Crystal; Case; Theory; Remark; Quadrupole coupling C_Q of ⁶⁷Zn [MHz]
InGaZnO4 (amorphous, low density, 5.24 g/cm³); "Zn atom (bonded to 3 O; 3.51 Å from the defect) at an O vacancy (charge 0; the missing O was bonded to 2 Ga and 1 Zn; nearest metals Ga at 1.6 Å, Ga at 1.7 Å, Zn at 2.6 Å, Ga at 3.3 Å and Zn at 3.5 Å)"; HSE06 on r2SCAN geometries; "such values missed their lab check; a learned potential made the glass"; 54.2